With r²SCAN, we obtain for weberite-type Ag2Te2O7 (at the r2SCAN equilibrium geometry, lattice constants ordered a < c < b) (remark: its Fermi surface is small, so slight doping could change this greatly; it has a gap, or nearly one, in some functional, so may be no metal) a product ρλ of resistivity and mean free path (constant mean free path, along a) of 289 ×10⁻¹⁶ Ω m², a product ρλ of resistivity and mean free path (constant mean free path, along b) of 209 ×10⁻¹⁶ Ω m², a product ρλ of resistivity and mean free path (constant mean free path, along c) of 419 ×10⁻¹⁶ Ω m² and a product ρλ of resistivity and mean free path (constant mean free path, from the conductivity's mean over directions) of 282 ×10⁻¹⁶ Ω m².